Simulation summary

Y2Rh3PdGa4 (space group P-4m2); r2SCAN; average Bader charge of Y: 1.82 e; average Bader charge of Rh: -1.19 e; average Bader charge of Pd: -0.79 e; average Bader charge of Ga: 0.18 e
hexagonal Zr5Ga (space group P-62m, No. 189); r2SCAN; dNN(Zr–Zr): 2.99 Å; shortest Zr–Ga distance: 3.06 Å
FeSb2F12 (space group P-1); r2SCAN+U+rVV10; average Bader charge of Fe: 1.66 e; average Bader charge of Sb: 3.40 e; average Bader charge of F: -0.70 e
tau-boride Tm2Ni21B6; r2SCAN; electric field gradient (EFG) Vzz at thulium nuclei: 0.00 ×10²¹ V/m²; electric field gradient (EFG) Vzz at boron nuclei: 0.22 ×10²¹ V/m²; boron electric field gradient (EFG) asymmetry parameter: 0.00; modulus of the boron nuclear quadrupole coupling e²Qq/h: 0.211 MHz; highest-frequency B NQR line: 0.106 MHz
tetragonal CaAl2Te4 (space group I422, No. 97); HSE06; calculated bandgap: 2.06 eV
cubic ordered Cd0.25Zn0.75Se (space group P-43m, No. 215); r2SCAN; energy separation ΔE to the next valence band: 0.00 eV
La5Co2Al3 (space group Cmcm); r2SCAN (remark: elastically unstable); single-crystal elastic constant C11: 103 GPa; single-crystal elastic constant C12: 23.3 GPa; single-crystal elastic constant C13: 35.7 GPa; single-crystal elastic constant C22: 87.6 GPa; single-crystal elastic constant C23: 35.1 GPa; single-crystal elastic constant C33: 70.5 GPa
trigonal Rh3In2Sn (space group P-3m1, No. 164); r2SCAN; magnetic moment per atom: 0.12 μ_B/atom
monoclinic BaBiO3 (space group C2/m, No. 12); r2SCAN shifted to the HSE06 gap; index of refraction at 589 nm for light polarized 11° from the c-axis: 1.80; refractive index n for 589 nm light polarised nearly perpendicular to (010): 1.98; n(589 nm) at 25° from the a axis: 1.88
monoclinic Na2CaNpTe4 (space group P2/m, No. 10); r2SCAN+rVV10 shifted to the HSE06 gap; n∞: 2.66; ion-clamped dielectric constant: 7.10; refractive index at a wavelength of 589 nm: 2.83; long-wavelength Δn: 0.256; birefringence at 589 nm: 0.202; energy at which direct absorption first reaches 1 per micrometre: 1.54 eV
monoclinic La4AgC (space group C2/c, No. 15); r2SCAN; ε′(633 nm): -3.3; imaginary part of the dielectric function at 633 nm: 14
tetragonal Zn2SnSb2 (space group I4cm, No. 108); r2SCAN+rVV10; CIELAB lightness: 80; a* (CIELAB colour): 1; CIE b*: -5; metric chroma C*ab: 5
hexagonal SrPt2B (space group P6_222, No. 180); r2SCAN; average Bader charge of Sr: 1.40 e; average Bader charge of Pt: -0.82 e; average Bader charge of B: 0.23 e
orthorhombic SrMg10Ag2 (space group Fmmm, No. 69); r2SCAN; Drude plasma frequency: 5.10 eV; root-mean-square Fermi velocity: 6.55 ×10⁵ m/s; product of electrical resistivity ρ and carrier mean free path λ: 13.6 ×10⁻¹⁶ Ω m²; min. plasma freq.: 4.86 eV; ħω_p (max): 5.41 eV; ρ0λ along the best axis: 12.9 ×10⁻¹⁶ Ω m²
monoclinic NaYBr4 (space group P2/m, No. 10); HSE06; calculated lowest direct bandgap: 4.40 eV; calculated Eg^SOC: 4.27 eV; calculated spin-orbit-corrected direct band-gap energy: 4.27 eV
scheelite-type NaLaMo2O8 (space group I-4, No. 82); HSE06; calculated bandgap: 4.99 eV
hexagonal Zr2NbB6 (space group P6/mmm, No. 191); r2SCAN; electric field gradient (EFG) Vzz at zirconium nuclei: 3.61 ×10²¹ V/m²; zirconium electric field gradient (EFG) asymmetry parameter: 0.00; modulus of the zirconium nuclear quadrupole coupling e²Qq/h: 15.4 MHz; highest-frequency Zr NQR line: 4.61 MHz; electric field gradient (EFG) Vzz at niobium nuclei: 5.89 ×10²¹ V/m²; niobium electric field gradient (EFG) asymmetry parameter: 0.00
monoclinic TlSrO2Cl (space group P2_1/m, No. 11); r2SCAN + SOC; spin-splitting energy ΔE (VB): 0.00 meV; valence-band linear Rashba/Dresselhaus spin-splitting coefficient: 0.00 eV Å; conduction band spin-splitting energy: 0.00 meV; conduction-band spin-splitting coefficient α: 0.00 eV Å
rhombohedral Rb6RuF12 (space group R-3, No. 148); r2SCAN; average Bader volume per Rb atom: 27.5 Å³; average Bader volume per Ru atom: 9.4 Å³; average Bader volume per F atom: 18.6 Å³
SrTaO2N (space group Cc); r2SCAN; G: 106 GPa; Young's modulus of elasticity: 261 GPa; Poisson's coefficient ν: 0.23; density: 7.96 g/cm3; inverse volume compressibility: 160 GPa; universal anisotropy: 0.20
tetragonal YSc2PdO (space group P4/mmm, No. 123); r2SCAN; 4d orbital population per Y atom (occupied states): 2.1; Y 4d-band center vs. EF (occupied states): -2.09 eV; 3d orbital population per Sc atom (occupied states): 1.7; Sc 3d-band center vs. EF (occupied states): -1.87 eV; 4d orbital population per Pd atom (occupied states): 9.2; Pd 4d-band center vs. EF (occupied states): -3.13 eV
monoclinic Ag3TeSe2 (space group C2/m, No. 12); r2SCAN+rVV10; absorption cross section per particle volume (C_abs/V) for a small sphere immersed in water, 400 to 700 nm: 12 μm²/μm³; absorption cross section per particle volume (C_abs/V) for a small sphere immersed in water, 700 to 1350 nm: 10 μm²/μm³
monoclinic Y2CoRhO6 (space group P2_1/c, No. 14); r2SCAN+U; electron effective mass along [100]: 1.2 m_e; b-axis electron effective mass: 1.2 m_e
triclinic C38H8F20Mo2N2O8 (space group P-1, No. 2); r2SCAN + SOC; spin-splitting energy ΔE (VB): 0.00 meV; valence-band linear Rashba/Dresselhaus spin-splitting coefficient: 0.00 eV Å; conduction band spin-splitting energy: 0.00 meV; conduction-band spin-splitting coefficient α: 0.00 eV Å